Computed values

Ti2InN (P63/mmc), dilute Ni solute / r2SCAN / heat of solution of Ni: -0.17 eV / heat of solution of Ni at saturation: 0.36 eV / change of volume by one atom of Ni: -6.2 Å³
orthorhombic Co6GeB2 (Immm, No. 71), Ni in dilute solid solution / r2SCAN / heat of solution of Ni: -0.20 eV / heat of solution of Ni at saturation: 0.12 eV / change of volume by one atom of Ni: 0.1 Å³
Hf4SiC2 (Cmcm), dilute Ni solute / r2SCAN / heat of solution of Ni: -0.35 eV / heat of solution of Ni at saturation: 0.53 eV / change of volume by one atom of Ni: -1.7 Å³
VB3 (C2/m), dilute Ni solute / r2SCAN / heat of solution of Ni: 1.02 eV / heat of solution of Ni at saturation: 1.54 eV / change of volume by one atom of Ni: -0.2 Å³
monoclinic ScHf6N (C2/c, No. 15), Ni in dilute solid solution / r2SCAN / heat of solution of Ni: 0.86 eV / heat of solution of Ni at saturation: 1.91 eV / change of volume by one atom of Ni: -10.2 Å³